When PtTa [P4/nmm, #129] is calculated with EAM (force field) (remark: doubtful: it relaxed to a cell whose proportions differ from the given one's by over 8%), the elastic constant C44 is 78.20 GPa and the Poisson's ratio (Hill average) is 0.391.
When CoNb$_{8}$ [I4/mmm, #139] is calculated with PET-OMat-S (machine-learned potential), the elastic constant C44 is 22.68 GPa, the highest zone-centre vibration of the computed cell is 220.8 cm⁻¹, the Poisson's ratio (Hill average) is 0.412, the longitudinal speed of sound in a polycrystal is 5.117 km/s, the transverse speed of sound in a polycrystal is 1.976 km/s and the elastic Debye temperature is 257.1 K.
We ran PET-OMat-S (machine-learned potential) on Al$_{2}$Co$_{2}$Ti [I4mm, #107] and found that its elastic constant C44 is 103.0 GPa, its Poisson's ratio (Hill average) is 0.274, its longitudinal speed of sound in a polycrystal is 6.711 km/s, its transverse speed of sound in a polycrystal is 3.746 km/s and its elastic Debye temperature is 529.9 K.
When NbNi$_{3}$ [R-3m, #166] is calculated with PET-OMat-S (machine-learned potential), the elastic constant C44 is 56.33 GPa, the Poisson's ratio (Hill average) is 0.355, the longitudinal speed of sound in a polycrystal is 5.795 km/s, the transverse speed of sound in a polycrystal is 2.747 km/s and the elastic Debye temperature is 397.3 K.
We ran PET-OMat-S (machine-learned potential) on Cu$_{4}$Ga$_{4}$Sr [I4/m, #87] and found that its elastic constant C44 is 17.05 GPa and its Poisson's ratio (Hill average) is 0.342.
When Br$_{3}$CsCu [I4/mmm, #139] is calculated with PET-OMat-S (machine-learned potential), the elastic constant C44 is 6.01 GPa, the Poisson's ratio (Hill average) is 0.308, the longitudinal speed of sound in a polycrystal is 1.953 km/s, the transverse speed of sound in a polycrystal is 1.029 km/s and the elastic Debye temperature is 106.8 K.
We ran PBEsol on NiPd$_{2}$Te$_{6}$ [P-31m, #162] and found that its elastic constant C44 is 27.10 GPa, its Poisson's ratio (Hill average) is 0.303, its longitudinal speed of sound in a polycrystal is 3.567 km/s, its transverse speed of sound in a polycrystal is 1.895 km/s and its elastic Debye temperature is 220.7 K.
When Mo$_{4}$Ta$_{2}$W$_{3}$ [P-3m1, #164] is calculated with PET-OMat-S (machine-learned potential), the elastic constant C44 is 122.9 GPa, the Poisson's ratio (Hill average) is 0.309, the longitudinal speed of sound in a polycrystal is 5.259 km/s, the transverse speed of sound in a polycrystal is 2.765 km/s and the elastic Debye temperature is 362.6 K.
We ran MACE-MPA-0 (machine-learned potential) on ordered Mg$_{0.5}$Cd$_{0.25}$Zn$_{0.25}$O [I-42m, #121] and found that its elastic constant C44 is 55.49 GPa, its Poisson's ratio (Hill average) is 0.344, its longitudinal speed of sound in a polycrystal is 5.726 km/s, its transverse speed of sound in a polycrystal is 2.792 km/s and its elastic Debye temperature is 394.2 K.
When Pt$_{2}$Sc$_{3}$ [P-3m1, #164] is calculated with SevenNet-l3i5 (machine-learned potential), the elastic constant C44 is 24.04 GPa, the Poisson's ratio (Hill average) is 0.375, the longitudinal speed of sound in a polycrystal is 3.751 km/s, the transverse speed of sound in a polycrystal is 1.677 km/s and the elastic Debye temperature is 203.9 K.
When Ta5W4Pt [P4/mmm] is calculated with MACE-MPA-0 (machine-learned potential), the elastic constant C44 is 82.24 GPa, the Poisson's ratio (Hill average) is 0.350, the longitudinal speed of sound in a polycrystal is 4.731 km/s, the transverse speed of sound in a polycrystal is 2.273 km/s and the elastic Debye temperature is 295.6 K.
When AgRh$_{2}$Sc$_{3}$ [P4/mmm, #123] is calculated with PET-OMat-S (machine-learned potential), the elastic constant C44 is 49.05 GPa, the Poisson's ratio (Hill average) is 0.307, the longitudinal speed of sound in a polycrystal is 4.981 km/s, the transverse speed of sound in a polycrystal is 2.627 km/s and the elastic Debye temperature is 333.5 K.
We ran PBEsol on MgPbS$_{3}$Sn [P3m1, #156] and found that its elastic constant C44 is 45.52 GPa, its Poisson's ratio (Hill average) is 0.285, its longitudinal speed of sound in a polycrystal is 4.432 km/s, its transverse speed of sound in a polycrystal is 2.431 km/s and its elastic Debye temperature is 286.2 K.
When In$_{2}$Pd [I4/mcm, #140] is calculated with MACE-MPA-0 (machine-learned potential), the elastic constant C44 is 22.47 GPa, the Poisson's ratio (Hill average) is 0.334, the longitudinal speed of sound in a polycrystal is 3.387 km/s, the transverse speed of sound in a polycrystal is 1.690 km/s and the elastic Debye temperature is 204.2 K.
We ran MACE-MPA-0 (machine-learned potential) on AgK$_{2}$Rb$_{3}$Sb$_{2}$ [R-3m, #166] and found that its elastic constant C44 is 2.89 GPa, its Poisson's ratio (Hill average) is 0.325, its longitudinal speed of sound in a polycrystal is 2.579 km/s, its transverse speed of sound in a polycrystal is 1.313 km/s and its elastic Debye temperature is 128.2 K.
We ran PET-MAD-S 1.6 (machine-learned potential) on AuZnZr$_{2}$ [P4/mmm, #123] and found that its elastic constant C44 is 54.62 GPa and its Poisson's ratio (Hill average) is 0.385.